r2SCAN+D3(BJ)-ATM run on WSSe, neutral Se vacancy in a sheet, 36-atom cell (remark: doubtful) finished: E_vac − E_VBM = 5.31 eV
r²SCAN run on Pt2Mo-type Ni₂V(100) surface, 3.7 Å thick finished: work function = 4.49 eV
PBEsol run on AuIn₂Sn₂ (space group No. 42) finished: formation energy per atom = -0.05 eV per atom
SevenNet-l3i5 (machine-learned potential) run on PtNiAl3 (space group P3m1), (11-20) surface, 4.1 Å film finished: surface energy σ = 1.43 J/m^2